{"compound": "monoclinic ordered Mg0.5Cd0.25Hg0.25Te", "space_group": "Cm", "system": "(010) face, 7.0 Å thick film", "method": "PBE", "E_vac − E_CBM [eV]": 3.78}
{"compound": "cubic BSb", "system": "(110) face, 7.4 Å thick film", "method": "vdW-DF-cx", "E_vac − E_CBM [eV]": 4.65}
{"compound": "r-BN", "space_group": "R3m", "system": "sheet, 4 layers", "method": "rev-vdW-DF2", "remark": "doubtful", "E_vac − E_CBM [eV]": 1.58, "measured": "BN (cubic, F-43m): electron affinity -0.3 eV"}
{"compound": "monoclinic AlTaO4", "space_group": "C2/m", "system": "(001) face, 18.4 Å thick film", "method": "r²SCAN+D3(BJ)-ATM", "E_vac − E_CBM [eV]": 2.83}
{"compound": "monoclinic ordered SnSe0.5Te0.5", "space_group": "C2/m", "system": "sheet, N = 2 layers", "method": "HSE06@PBE", "E_vac − E_CBM [eV]": 3.36}
{"compound": "monoclinic SnSSe", "space_group": "C2/m", "system": "sheet, N = 2 layers", "method": "PBEsol", "E_vac − E_CBM [eV]": 5.33}
{"compound": "monoclinic ordered InTe0.5Se0.5", "space_group": "C2/m", "system": "sheet, 1 ML", "method": "revTPSS", "E_vac − E_CBM [eV]": 3.71}
{"compound": "monoclinic ordered Hf0.5Zr0.5O2", "space_group": "P21/m", "system": "(010) face, 3.6 Å thick film", "method": "PBE", "E_vac − E_CBM [eV]": 2.25}